Calculated properties

When the reaction O-Hf(C5H5)2Cl* + H2O → O-Hf(C5H5)2(OH)* + HCl (co-reactant's ligand exchange; following O-H* + HfCp2Cl2 → O-Hf(C5H5)2Cl* + HCl; the grafted Hf is bonded to one O of the surface) on α-cristobalite SiO2(101) with 4.9 single silanols per nm² (1.63 nm² cell) is calculated with r2SCAN+rVV10, the Hf-O bond length of the newly formed bond in the product is 2.00 Å and the H-O bond length of the newly formed bond in the product is 0.99 Å.